Computed values

Calculations on a Sb_Se center (site 2 of 10) in a sheet of Hf3Se10TiZr (on 1 of 20 sublattice sites) with r2SCAN+D3(BJ)-ATM yield a substitution energy of 2.68 eV.
With r2SCAN+SOC, we obtain for a Li_Au center (site 6 of 7) in monoclinic Au7CuPd2Sn6 [Pm] (on 1 of 14 sublattice sites) a density of states within about 0.4 eV of the Fermi level of 0.336 states/eV per atom.
Calculations on monoclinic Al4GaInP3Sb3 [Pm] with PET-MAD-S 1.6 (machine-learned potential) yield a longitudinal speed of sound in a polycrystal of 5.101 km/s, a transverse speed of sound in a polycrystal of 2.882 km/s and an elastic Debye temperature of 324.6 K.
With hybrid DFT (HSE06), we obtain for SrSeO4 [P21/c] a calculated band gap of 6.06 eV.